DFT results

- rutile SnO2 [P42/mnm], C on O's site, charge +4: r²SCAN (remark: metastable, as the same atoms form a lower defect; a lower, rearranged state exists) QTAIM charge of a single Sn atom 2.8 Å away from the defect centre 2.48 e, QTAIM charge of a single O atom 2.9 Å away from the defect centre -1.24 e, QTAIM charge of a single Sn atom 3.1 Å away from the defect centre 2.54 e, QTAIM charge of a single O atom 3.3 Å away from the defect centre -1.26 e, QTAIM charge of a single O atom 3.5 Å away from the defect centre -1.27 e, QTAIM charge of a single Sn atom 3.6 Å away from the defect centre 2.54 e